First-principles data

Q: What does B3LYP-D4/C-PCM with no outer waters give for [Sn(HPO₄)(OH)₄(H₂O)]2- (solvent: water) (octahedral, singlet, ligand bound by 1 phosphoryl O, protonated at phosphoryl O; ligand, in any protonation state: phosphate)?
A: The bond length from Sn to the ligand's phosphoryl O is 2.112 Å, the shortest bond length from Sn to hydroxide is 2.043 Å, the longest bond length from Sn to hydroxide is 2.073 Å and the bond length from Sn to water is 2.273 Å.